{"formula": "Ir(111) with one fcc-bound O atom per four top-layer Ir atoms (2×2 periodicity)", "case": "surface O atom (bonded to Ir, and to C of the adsorbate; 0.7 Å above the adsorbate-free surface's top heavy atom) beside reacted Mo(CO)6 (split into C5MoO5 (on Ir and O) and CO (on Ir)), coverage 0.98 × 10¹⁴ cm⁻²", "xc": "r²SCAN+rVV10", "remark": "other products may be lower", "interatomic distance between bonded O and Ir atoms [Å]": 2.06, "oxygen–carbon bond distance to the adsorbate [Å]": 1.27}
{"formula": "α-cristobalite SiO2(101) with 4.9 single silanols per nm²", "case": "C atom (in C8H12HfNO2; bonded to 3 H and N; one of 2 alike) of the adsorbed product of the step O-Hf(C5H5)(NMe2)2* + HCOOH → O-Hf(C5H5)(NMe2)(O2CH)* + HNMe2 (earlier: HfCp(NMe2)3 binds at O-H and loses NMe2 as HNMe2), coverage 0.61 per nm²", "xc": "r²SCAN on r²SCAN+rVV10 geometries", "remark": "the product may have lower forms", "ground-state q_Bader(C) [e]": 0.39, "final-state partial charge on C from Bader analysis, including the charge of the core hole [e]": -0.72, "adsorbate Bader electron gain in the core-hole state (overstates charge transfer)": 0.07, "highest minus lowest initial-state C 1s core-level shift (CLS) among like atoms [eV]": 0.07}
{"formula": "the reaction RhCp(CO)2* → RhCp(CO)* + CO* on Rh(211)", "xc": "harmonic transition-state theory on rev-vdW-DF2", "remark": "this method missed its lab check on barriers; a lower path, on which other bonds change too, may exist; the barrier may be far too high, as the path may not begin at the reactant's lowest pose; it probably has a faster way to split", "log10 of the reverse rate constant in s⁻¹ at 300 °C, per site at unit coverages": 3.9, "log10 of the reaction probability per gas-surface collision at 300 °C": 0.0}
{"formula": "low-density amorphous InGaZnO4 (5.24 g/cm³)", "case": "H atom (of a hydroxyl; nearest O at 0.969 and 2.35 Å; its O has In at 2.12 Å (which has 5 O), In at 2.19 Å (6 O)) at an O vacancy holding two H (charge +2; as one H on metal and a hydroxyl; the missing O was bonded to 2 In and 1 Ga; nearest metals Ga at 1.8 Å, In at 2.3 Å, In at 2.4 Å, Ga at 3.2 Å and In at 3.4 Å)", "xc": "r2SCAN", "remark": "such values missed their lab check, which had only other elements; a learned potential made the glass", "C_Q (e²qQ/h) of ²H [MHz]": 0.291, "quadrupole asymmetry parameter η": 0.07}
{"formula": "CNC(CH3)NC(a) → CH3CNC(a) + CN(a) on the ruthenium (10-15) surface", "xc": "rev-vdW-DF2", "d_TS(C-N), breaking bond [Å]": 1.90, "rigid-slab imaginary frequency at the first-order saddle point, given as a positive number [cm^-1]": 426, "q_Bader(ads) at the TS [e]": -1.39, "ZPE(TS) − ZPE(reactant state) [eV]": -0.06}
{"formula": "Σ5 (310)[001] symmetric tilt GB in CsCl-type NiAl with Zn on Al sites", "case": "1.29 at/nm² of solute", "xc": "RPBE", "remark": "not checked against measurements", "segregation energy at the most favorable site relative to the corresponding bulk NiAl site, negative if segregating [eV]": -0.29}
{"formula": "diamond cubic Si", "sg": "Fd-3m", "case": "Sn on Si's site next to interstitial C, charge +1, spin 1/2, about Cs symmetry, nucleus: Si with 1 C at 1.83 Å, 3 Si at 2.33 to 2.65 Å and 1 Sn at 2.70 Å, 1.83 Å from the atom with the most spin", "xc": "DD-PBE0 on HSE06 geometries", "remark": "sensitive to the k-mesh", "spin-up minus spin-down electron count in the atom's Voronoi cell [electrons]": 0.018}
{"formula": "Pca2₁ ZrO2 with La on 12.5% and Nb on 12.5% of the cation sites", "case": "σ = 0, single SQS configuration, Zr24La4Nb4O64", "xc": "PBEsol", "remark": "not checked against measurements; the polar phase is strongly distorted; uncertain, as one strain is very soft", "Hill bulk modulus, B_H [GPa]": 120, "modulus of rigidity (Hill average) [GPa]": 38}
{"formula": "otherwise bare Al0.25Ga0.75N(10-10)", "case": "reaction NH3(g) + CH3* → NH2* + CH4(g) (exchange with a surface group; the molecule's H atom bonds to the surface group's C atom, and the rest of the molecule stays on the surface) at a surface Ga atom, H on an adjacent N, 1.29 nm² surface cell", "xc": "r²SCAN+rVV10", "remark": "one random arrangement of the alloy; the saddle covers only a later part of the step", "transition-state interatomic distance of the H–C bond made in the reaction [Å]": 1.32, "TS bond length of the N–H bond that is cleaved [Å]": 1.45, "TS bond length of the Ga–C bond that is cleaved [Å]": 3.85, "lower bound on the TS imaginary frequency [cm^-1]": 1100}
{"formula": "gas-phase dissociative ionization e⁻ + IrCp(CO)(NH3) → IrCp(CO)⁺ + NH3 + 2 e⁻", "xc": "PBE0-D3(BJ)//ωB97X-D3(BJ)", "remark": "not checked against measurements", "thermochemical onset at 0 K [eV]": 8.47}
{"formula": "imidazole adsorbed on Mo(110), with half a layer of O in threefold hollows (2×1)", "case": "coverage 0.89 per nm², reacted: split into C3H3N2 (on Mo) and H (on Mo), 1 C-H bond opened", "xc": "r²SCAN+rVV10", "remark": "not checked against measurements; other products may be lower", "reaction energy for chemisorption from the gas, with reaction at the surface (negative = exothermic) [eV]": -2.15}
{"formula": "alpha-aluminum oxide", "sg": "No. 167", "case": "palladium substitutional on aluminum, μ_tot(q = -2) = 1 μB, μ_tot(q = -3) = 0 μB", "xc": "HISS", "remark": "such barriers missed their lab check, and real ones can be far lower", "classical electron capture barrier at charge -2 from the configuration coordinate diagram [eV]": 0.00, "Marcus electron-capture barrier, q = -2 [eV]": 0.01}